Task: estimate the r2SCAN+rVV10 result for (001)-oriented polar orthorhombic HfO₂ (space group Pca2_1) between short-circuited (110)-oriented tungsten electrodes (8 cation planes thick, bcc W strained to fit the film, abrupt single-domain model, polarization counted from cubic fluorite, with 1 O added for each outermost cation at its top interface, at the top electrode) (remark: this method missed its lab check; includes any change in the interface's bonding).
Answer: Φn(P away from electrode) − Φn(P toward electrode) 0.37 eV and λ_eff of the electrode/film interface 0.029 Å

Q: What does PBEsol on r2SCAN+rVV10 geometries give for (001)-oriented polar orthorhombic HfO₂ (space group Pca2_1) between short-circuited (110)-oriented molybdenum electrodes (8 cation planes thick, bcc Mo strained to fit the film, abrupt single-domain model, polarization counted from cubic fluorite, with 1 O added for each outermost cation at its top interface, at the bottom electrode) (remark: the same calculation in r2SCAN+rVV10 missed its lab check; includes any change in the interface's bonding)?
A: The Φn(P away from electrode) − Φn(P toward electrode) is -0.43 eV.

Task: estimate the TASK on r2SCAN+rVV10 geometries result for (001)-oriented polar orthorhombic ZrO₂ (space group Pca2_1) between short-circuited (110)-oriented tungsten electrodes (8 cation planes thick, bcc W strained to fit the film, abrupt single-domain model, polarization counted from cubic fluorite, with 1/2 O added and 1/2 H added for each outermost cation at its top interface, at the bottom electrode) (remark: the same calculation in r2SCAN+rVV10 missed its lab check; includes any change in the interface's bonding).
Answer: Φn(P away from electrode) − Φn(P toward electrode) -0.39 eV

Q: What does PBEsol with a finer k-mesh on r2SCAN+rVV10 geometries give for (001)-oriented polar orthorhombic HfO₂ (space group Pca2_1) between short-circuited titanium-terminated TiN(111) electrodes (8 cation planes thick, rock-salt TiN strained to fit the film, abrupt single-domain model, polarization counted from cubic fluorite, with 1/2 O removed for each outermost cation at its top interface, at the top electrode) (remark: the same calculation in r2SCAN+rVV10 missed its lab check; electrons in the film probably pin an interface's barrier; includes any change in the interface's bonding)?
A: The Φn(P away from electrode) − Φn(P toward electrode) is 0.69 eV.

Q: What does PBEsol on r2SCAN+rVV10 geometries give for a shorted Ga₀.₆₇Sc₀.₃₃N thin-film capacitor (wurtzite structure, (0001) orientation) with ZrB₂(0001) electrodes terminated by zirconium (film of 8 cation planes, ordered alloy, rarer cation arranged in zigzag chains, ZrB₂ in the AlB₂ structure strained in-plane to the film, one polarization domain) (remark: the same calculation in r2SCAN+rVV10 missed its lab check; an interface reacted; carriers spilled into the film in r2SCAN+rVV10, so barriers and fields reflect a pinned band edge, not the interface; includes any change in the interface's bonding)?
A: The Φn(P away from electrode) − Φn(P toward electrode) is -1.71 eV.

Q: What does PBEsol on r2SCAN+rVV10 geometries give for a wurtzite AlN(0001) capacitor with Ru(0001) electrodes under short-circuit boundary conditions (8 cation planes thick, hcp Ru strained to fit the film, abrupt single-domain model, with 1 N added for each outermost cation at its top interface, at the top electrode) (remark: the same calculation in r2SCAN+rVV10 missed its lab check; includes any change in the interface's bonding)?
A: The Φn(P away from electrode) − Φn(P toward electrode) is 0.05 eV.

Q: What does LDA on r2SCAN+rVV10 geometries give for a shorted capacitor of polar (Pca21) Hf0.5Zr0.5O2 (001) between Mo(001) electrodes (8 cation planes thick, ordered alloy, bcc Mo strained to fit the film, abrupt single-domain model, polarization counted from cubic fluorite) (remark: the same calculation in r2SCAN+rVV10 missed its lab check; the electrode is strained by up to 5.6%; includes any change in the interface's bonding)?
A: The Φn(P away from electrode) − Φn(P toward electrode) is -0.40 eV.

Q: What does TASK on r2SCAN+rVV10 geometries give for a shorted capacitor of polar (Pca21) Hf0.5Zr0.5O2 (001) between Ti-ended TiN(111) electrodes (8 cation planes thick, ordered alloy, rock-salt TiN strained to fit the film, abrupt single-domain model, polarization counted from cubic fluorite, with Ta in place of all the outermost cations and 1/2 O added for each outermost cation at its top interface, at the bottom electrode) (remark: the same calculation in r2SCAN+rVV10 missed its lab check; includes any change in the interface's bonding)?
A: The Φn(P away from electrode) − Φn(P toward electrode) is 0.68 eV.

Task: estimate the r2SCAN+rVV10 result for a zero-bias junction of w-Al₀.₆₇Sc₀.₃₃N(0001) with Ti-terminated TiN(111) on both sides (8 cation planes thick, ordered alloy with zigzag chains of the rarer cation, rock-salt TiN strained to fit the film, abrupt single-domain model, with Hf in place of all the outermost cations at its top interface, at the bottom electrode) (remark: this method missed its lab check; the electrode is strained by up to 5.6%; includes any change in the interface's bonding).
Answer: Φn(P away from electrode) − Φn(P toward electrode) -1.32 eV and λ_eff of the electrode/film interface -0.052 Å

Task: estimate the PBEsol on r2SCAN+rVV10 geometries result for (001)-oriented polar orthorhombic Hf₀.₅Zr₀.₅O₂ (space group Pca2_1) between short-circuited tantalum-terminated TaN(111) electrodes (8 cation planes thick, ordered alloy, rock-salt TaN strained to fit the film, abrupt single-domain model, polarization counted from cubic fluorite, with 1 O added for each outermost cation at its top interface, at the bottom electrode) (remark: the same calculation in r2SCAN+rVV10 missed its lab check; an electrode reconstructed; includes any change in the interface's bonding).
Answer: Φn(P away from electrode) − Φn(P toward electrode) -0.72 eV

Task: estimate the LDA on r2SCAN+rVV10 geometries result for (001)-oriented polar orthorhombic ZrO₂ (space group Pca2_1) between short-circuited (110)-oriented molybdenum electrodes (8 cation planes thick, bcc Mo strained to fit the film, abrupt single-domain model, polarization counted from cubic fluorite, with 1 O added for each outermost cation at its top interface, at the top electrode) (remark: the same calculation in r2SCAN+rVV10 missed its lab check; includes any change in the interface's bonding).
Answer: Φn(P away from electrode) − Φn(P toward electrode) 0.19 eV

Task: estimate the PBEsol on r2SCAN+rVV10 geometries result for a zero-bias junction of w-AlN(0001) with Ti-terminated TiN(111) on both sides (8 cation planes thick, rock-salt TiN strained to fit the film, abrupt single-domain model, with 2/3 N added for each outermost cation at its top interface, at the top electrode) (remark: the same calculation in r2SCAN+rVV10 missed its lab check; an electrode reconstructed; includes any change in the interface's bonding).
Answer: Φn(P away from electrode) − Φn(P toward electrode) 0.11 eV

Task: estimate the r2SCAN+rVV10 result for a shorted capacitor of polar (Pca21) ZrO2 (001) between Ni-ended NiSi2(001) electrodes (8 cation planes thick, fluorite-type NiSi2 strained to fit the film, abrupt single-domain model, polarization counted from cubic fluorite) (remark: this method missed its lab check; the electrode is strained by up to 5.8%; includes any change in the interface's bonding).
Answer: Φn(P away from electrode) − Φn(P toward electrode) -0.56 eV and λ_eff of the electrode/film interface -0.041 Å

Q: What does LDA on r2SCAN+rVV10 geometries give for a shorted capacitor of polar (Pca21) Hf0.5Zr0.5O2 (111) between Ru(0001) electrodes (6 cation planes thick, ordered alloy, hcp Ru strained to fit the film, abrupt single-domain model, polarization counted from cubic fluorite, with Al in place of the metal of the electrode's first plane at its top interface, at the top electrode) (remark: the same calculation in r2SCAN+rVV10 missed its lab check; includes any change in the interface's bonding)?
A: The Φn(P away from electrode) − Φn(P toward electrode) is -0.20 eV.

Task: estimate the TASK on r2SCAN+rVV10 geometries result for a shorted MIM capacitor with a wurtzite Al₀.₈₆B₀.₁₄N(0001) dielectric and W(111) electrodes (8 cation layers thick, ordered alloy with zigzag minority-cation chains, bcc W strained to match the film, abrupt interfaces, single domain) (remark: the same calculation in r2SCAN+rVV10 missed its lab check; includes any change in the interface's bonding).
Answer: Φn(P away from electrode) − Φn(P toward electrode) 0.83 eV

Task: estimate the PBEsol on r2SCAN+rVV10 geometries result for (001)-oriented polar orthorhombic ZrO₂ (space group Pca2_1) between short-circuited nitrogen-terminated ZrN(111) electrodes (8 cation planes thick, rock-salt ZrN strained to fit the film, single domain, polarization counted from cubic fluorite) (remark: the same calculation in r2SCAN+rVV10 missed its lab check; the electrode is strained by up to 6.2%; an electrode reconstructed; an interface reacted; includes any change in the interface's bonding).
Answer: Φn(P away from electrode) − Φn(P toward electrode) 0.58 eV

Task: estimate the PBEsol with a finer k-mesh on r2SCAN+rVV10 geometries result for a short-circuited Pt(111)/Hf₀.₅Zr₀.₅O₂(111)/Pt(111) capacitor with the film in the ferroelectric Pca2_1 phase (6 cation planes thick, ordered alloy, fcc Pt strained to fit the film, abrupt single-domain model, polarization counted from cubic fluorite, with Ta in place of all the outermost cations and 1/2 O added for each outermost cation at its top interface, at the bottom electrode) (remark: the same calculation in r2SCAN+rVV10 missed its lab check; an electrode reconstructed; includes any change in the interface's bonding).
Answer: Φn(P away from electrode) − Φn(P toward electrode) -0.06 eV

Q: What does r2SCAN+rVV10 give for a shorted capacitor of wurtzite Al0.86Sc0.14N (0001) between N-ended MoN(0001) electrodes (8 cation planes thick, ordered alloy with zigzag chains of the rarer cation, NiAs-type MoN strained to fit the film, abrupt single-domain model) (remark: this method missed its lab check; an electrode reconstructed; sensitive to spin; includes any change in the interface's bonding)?
A: The Φn(P away from electrode) − Φn(P toward electrode) is -0.73 eV and the λ_eff of the electrode/film interface is -0.025 Å.

Q: What does r2SCAN+rVV10 give for (001)-oriented polar orthorhombic ZrO₂ (space group Pca2_1) between short-circuited (110)-oriented chromium electrodes (single-domain ferroelectric 8 cation planes thick, misfit taken up by straining bcc Cr, abrupt interfaces, taking P = 0 for cubic fluorite) (remark: this method missed its lab check; includes any change in the interface's bonding)?
A: The Φn(P away from electrode) − Φn(P toward electrode) is 0.19 eV and the λ_eff of the electrode/film interface is 0.017 Å.

Q: What does LDA on r2SCAN+rVV10 geometries give for a shorted MIM capacitor with a wurtzite Al₀.₆₇Sc₀.₃₃N(0001) dielectric and W(110) electrodes (8 cation planes thick, ordered alloy with zigzag chains of the rarer cation, bcc W strained to fit the film, abrupt single-domain model, with 1/3 N removed for each outermost cation at its top interface, at the bottom electrode) (remark: the same calculation in r2SCAN+rVV10 missed its lab check; includes any change in the interface's bonding)?
A: The Φn(P away from electrode) − Φn(P toward electrode) is -0.44 eV.

Q: What does TASK on r2SCAN+rVV10 geometries give for a shorted capacitor of polar (Pca21) Hf0.5Zr0.5O2 (111) between Rh(111) electrodes (6 cation planes thick, ordered alloy, fcc Rh strained to fit the film, abrupt single-domain model, polarization counted from cubic fluorite, with 1 O removed for each outermost cation at its top interface, at the top electrode) (remark: the same calculation in r2SCAN+rVV10 missed its lab check; includes any change in the interface's bonding)?
A: The Φn(P away from electrode) − Φn(P toward electrode) is 0.36 eV.

Q: What does r2SCAN+rVV10 give for a tetragonal PbZr₀.₅Ti₀.₅O₃(001) thin film (space group P4mm) with copper (001) top and bottom electrodes shorted together (16 cation planes thick, ending in (Zr,Ti)O2 below and PbO above, ordered alloy, fcc Cu strained to fit the film, single domain, at the top electrode) (remark: this method missed its lab check; an interface reacted; includes any change in the interface's bonding)?
A: The Φn(P away from electrode) − Φn(P toward electrode) is 0.00 eV and the λ_eff of the electrode/film interface is 0.000 Å.

Q: What does LDA on r2SCAN+rVV10 geometries give for a shorted capacitor of polar (Pca21) HfO2 (001) between B-ended TiB2(0001) electrodes (8 cation planes thick, AlB2-type TiB2 strained to fit the film, abrupt single-domain model, polarization counted from cubic fluorite) (remark: the same calculation in r2SCAN+rVV10 missed its lab check; includes any change in the interface's bonding)?
A: The Φn(P away from electrode) − Φn(P toward electrode) is -0.79 eV.

Q: What does LDA on r2SCAN+rVV10 geometries give for a shorted MIM capacitor with a wurtzite Al₀.₆₇Sc₀.₃₃N(0001) dielectric and Mo(110) electrodes (8 cation planes thick, ordered alloy with zigzag chains of the rarer cation, bcc Mo strained to fit the film, abrupt single-domain model, with 1/3 N removed for each outermost cation at its top interface, at the bottom electrode) (remark: the same calculation in r2SCAN+rVV10 missed its lab check; includes any change in the interface's bonding)?
A: The Φn(P away from electrode) − Φn(P toward electrode) is -0.34 eV.